First-principles data

DFT (PBEsol) predicts that NaAlSe2 in I-42d (fixed AgAlSe2 cell) has a computed energy band gap of 3.02 eV.

HSE06 hybrid DFT gives Mn2CoAl in F-43m (-0.75% (110) biaxial strain) a computed energy band gap of 0.00 eV.

PBEsol+DMFT gives NaMnBi in P4/nmm (remark: doubtful: the run may have ended in a false, metastable or unconverged electronic or spin state) a computed energy band gap of 0.00 eV.

OFR2 predicts that Sc4PAsBi2 in P2/m has a computed energy band gap of 0.00 eV.